Computed values

- ZrCp(NMe2)3 adsorbed on Si(100)-(2×1), with one F on each dimer atom, coverage 0.85 per nm², reacted: split into ZrC9H17N2F (with F from the surface, on F) and C2H6N (on Si), 1 Zr-N bond opened: r2SCAN+rVV10 (remark: not checked against measurements; other products may be lower) reactive adsorption energy from the gas (negative if exothermic) -1.88 eV
- Si2H6 on the 2×1 Ge(100) surface, each dimer half OH- and half H-terminated, with the OH ends all on one side of the row, coverage 0.78 per nm², reacted: split into SiOH3 (with OH from the surface, on Ge) and SiH4 (unbound), 1 Si-H and 1 Si-Si bonds opened and 1 Si-H bond formed: RPBE-D3//r2SCAN+rVV10 (remark: not checked against measurements; other products may be lower) reactive adsorption energy from the gas (negative if exothermic) -1.28 eV
- RuO4 on Si0.5Ge0.5(100) with Si–OH and Ge–H on every dimer, arranged on alternate sides of the row, coverage 0.82 per nm², reacted: split into RuO2 (on Ge and Si), O (on Si) and O (on Ge and Si), 2 Ru-O bonds opened: ωB97M-V//r2SCAN+rVV10 (remark: not checked against measurements; one random arrangement of the alloy; other products may be lower) reactive adsorption energy from the gas (negative if exothermic) -9.54 eV
- F2 adsorbed on bare rutile-phase TiO2(110), coverage 0.87 per nm², reacted: split into 2 × F (on Ti), 1 F-F bond opened: r2SCAN+rVV10 (remark: not checked against measurements; depends on the slab's thickness; other products may be lower) reactive adsorption energy from the gas (negative if exothermic) -3.05 eV
- SiHMe3 adsorbed on bare monoclinic HfO2(001), coverage 0.95 per nm², reacted: split into SiC3H9 (on Hf and O) and H (on Hf), 1 Si-H bond opened: rev-vdW-DF2//r2SCAN+rVV10 (remark: not checked against measurements; the surface is metastable, as it has a lower form; other products may be lower) reactive adsorption energy from the gas (negative if exothermic) -1.90 eV
- EtSH adsorbed on bare 4H-SiC(11-20), coverage 0.93 per nm², reacted: split into C2H5S (on Si) and H (on C), 1 S-H bond opened: ωB97M-V//r2SCAN+rVV10 (remark: the same calculation in r2SCAN+rVV10 missed its lab check; other products may be lower) reactive adsorption energy from the gas (negative if exothermic) -3.26 eV
- SiH2Cl2 adsorbed on bare GaP(110), coverage 0.80 per nm², reacted: split into SiH2Cl (on P) and Cl (on Ga), 1 Si-Cl bond opened: ωB97M-V//r2SCAN+rVV10 (remark: the same calculation in r2SCAN+rVV10 missed its lab check; other products may be lower) reactive adsorption energy from the gas (negative if exothermic) -1.39 eV
- SiH(NMe2)3 adsorbed on bare GaN(10-10), coverage 1.01 per nm², reacted: split into SiC4H13N2 (on Ga and N) and C2H6N (on Ga), 1 Si-N bond opened: rev-vdW-DF2//r2SCAN+rVV10 (remark: not checked against measurements; other products may be lower) reactive adsorption energy from the gas (negative if exothermic) -3.01 eV
- SiMe3Cl adsorbed on bare tetragonal SrTiO3(001), TiO2-ended, coverage 0.83 per nm², reacted: split into SiC3H9 (on O and Ti) and Cl (on Ti), 1 Si-Cl bond opened: r2SCAN+rVV10 (remark: not checked against measurements; the real surface's reconstruction is left out; other products may be lower) reactive adsorption energy from the gas (negative if exothermic) -2.08 eV
- Si2Cl6 on clean Ti(0001), coverage 0.84 per nm², reacted: split into Si2 (on Ti) and 6 × Cl (on Ti), 6 Si-Cl bonds opened: rev-vdW-DF2 (remark: the same calculation in r2SCAN+rVV10 missed its lab check; the program warned about an electronic state; other products may be lower) reactive adsorption energy from the gas (negative if exothermic) -13.83 eV
- Ta(NtBu)(NEt2)3 adsorbed on hydroxylated rutile SnO2(110), with 4.7 terminal OH and 4.7 bridging OH per nm², coverage 0.58 per nm², reacted: TaC16H40N4 (with H from the surface, on O): rev-vdW-DF2//r2SCAN+rVV10 (remark: not checked against measurements; depends on the slab's thickness; other products may be lower) reactive adsorption energy from the gas (negative if exothermic) -1.62 eV
- SiMe3(NHSiMe3) adsorbed on bare β-Si3N4(0001), coverage 0.67 per nm², reacted: split into Si2C5H16N (on N and Si) and CH3 (on Si), 1 Si-C bond opened: rev-vdW-DF2//r2SCAN+rVV10 (remark: not checked against measurements; the surface is metastable, as it has a lower form; other products may be lower) reactive adsorption energy from the gas (negative if exothermic) -5.04 eV
- adsorption of H2O2 on bare hexagonal La2O3(0001), coverage 0.83 per nm², reacted: split into 2 × OH (on La), 1 O-O bond opened: RPBE-D3//r2SCAN+rVV10 (remark: other products may be lower) reactive adsorption energy from the gas (negative if exothermic) -1.36 eV
- SiH2I2 on the wurtzite ZnO (10-10) surface, bare, coverage 0.75 per nm², reacted: split into SiH2I (on O and Zn) and I (on Zn), 1 I-Si bond opened: ωB97M-V//r2SCAN+rVV10 (remark: not checked against measurements; other products may be lower) reactive adsorption energy from the gas (negative if exothermic) -3.44 eV
- SiHCl3 on amorphous Al2O3 bearing 7.2 nm⁻² F, coverage 0.90 per nm², reacted: split into SiHCl2 (on O) and Cl (on Al), 1 Si-Cl bond opened: r2SCAN+rVV10 (remark: not checked against measurements; one small patch, and a learned potential made the glass; the surface is metastable, as it has a lower form; other products may be lower) reactive adsorption energy from the gas (negative if exothermic) -1.33 eV
- ZrCl4/GaAs(110)-(OH,H) with one OH on every top Ga and one H on every top As, coverage 0.74 per nm², reacted: split into ZrCl3 (on O) and Cl (on Ga), 1 Zr-Cl bond opened: r2SCAN+rVV10 (remark: not checked against measurements; the surface is metastable, as it has a lower form; other products may be lower) reactive adsorption energy from the gas (negative if exothermic) -2.07 eV